Simulation summary

mercury titanium tantalum fluoride (HgTi4TaF4) (R3m) was studied in r2SCAN+rVV10, where its density ρ equals 7.22 g/cc, its energy relative to competing phases equals 80 meV atom⁻¹, its cohesion energy equals 5.18 eV/atom and its N(EF) equals 0.42 per eV per atom.
Within r²SCAN, the Ce-Pt-Al compound CePt4Al4 (I4/mmm) is found to have a density ρ of 11.05 g/cc, an energy relative to competing phases of 27 meV atom⁻¹, a cohesion energy of 5.67 eV/atom and a N(EF) of 0.50 per eV per atom.
Within r2SCAN+U, calcium manganese gallium oxide (Ca2MnGaO5) (Ima2) is found to have a density ρ of 4.29 g/cc, an energy relative to competing phases of -13 meV atom⁻¹ and a N(EF) of 0.06 per eV per atom.
Within r²SCAN, SrCa2UN4 (Fmm2) is found to have a density ρ of 6.10 g/cc, an energy relative to competing phases of 35 meV atom⁻¹ and a cohesion energy of 5.22 eV/atom.
cristobalite-like GeSe2 (I-42d) was studied in r2SCAN+rVV10, where its density ρ equals 4.73 g/cc, its energy relative to competing phases equals -34 meV atom⁻¹ and its cohesion energy equals 3.46 eV/atom. In the lab, GeSe2 (amorphous) shows a density of 4.16 g/cm³ (293 K). In the lab, GeSe2 (phase not stated) shows a cohesive energy of 3.14 eV per atom (heats of formation).
Within GGA-PBE, rubidium cadmium chloride (RbCdCl3) (Pnma) is found to have a density ρ of 3.47 g/cc, an energy relative to competing phases of -17 meV atom⁻¹ and a cohesion energy of 2.67 eV/atom.
Within r2SCAN+rVV10, the Ti-Ni-Bi compound Ti4NiBi2 (I4/mcm) is found to have a density ρ of 8.28 g/cc, a cohesion energy of 4.59 eV/atom and a N(EF) of 0.57 per eV per atom.
BiC6F3 (P-1) was studied in r2SCAN+rVV10, where its density ρ equals 4.99 g/cc, its energy relative to competing phases equals 36 meV atom⁻¹, its cohesion energy equals 6.18 eV/atom and its N(EF) equals 0.00 per eV per atom.
manganese chromium oxide (Mn2CrO4) (Fd-3m) was studied in r²SCAN, where its density ρ equals 4.89 g/cc, its energy relative to competing phases equals 222 meV atom⁻¹, its cohesion energy equals 5.04 eV/atom and its N(EF) equals 0.01 per eV per atom.
chromium chloride (CrCl3) (P6_3/mcm) was studied in r2SCAN+U+rVV10, where its density ρ equals 2.81 g/cc and its energy relative to competing phases equals 47 meV atom⁻¹. As measured, CrCl3 (hexagonal) has a density of 2.87 g/cm³ (298 K).
Within r²SCAN, BiFeKO6Os (R3) is found to have a density ρ of 7.80 g/cc and a cohesion energy of 4.73 eV/atom.
lutetium protactinium oxide (LuPaO4) (C2/m) was studied in r²SCAN, where its density ρ equals 10.30 g/cc, its energy relative to competing phases equals 6 meV atom⁻¹ and its cohesion energy equals 7.61 eV/atom.
Within r²SCAN, SrLaFe2O6 (R-3) is found to have a density ρ of 6.18 g/cc, an energy relative to competing phases of -7 meV atom⁻¹ and a cohesion energy of 5.76 eV/atom.
potassium copper nickel selenide (KCuNiSe2) (I-4m2) was studied in r²SCAN, where its density ρ equals 4.97 g/cc, its energy relative to competing phases equals 47 meV atom⁻¹, its cohesion energy equals 3.51 eV/atom and its N(EF) equals 0.62 per eV per atom.
AcBrO (P4/nmm) was studied in r2SCAN+rVV10, where its density ρ equals 7.77 g/cc, its energy relative to competing phases equals -215 meV atom⁻¹ and its cohesion energy equals 6.07 eV/atom. When it is measured, the density is 7.89 g/cm³ (tetragonal).
rubidium gadolinium oxide (Rb17Gd5O16) (P2_1/m) was studied in r²SCAN, where its density ρ equals 4.44 g/cc, its energy relative to competing phases equals 7 meV atom⁻¹ and its cohesion energy equals 4.06 eV/atom.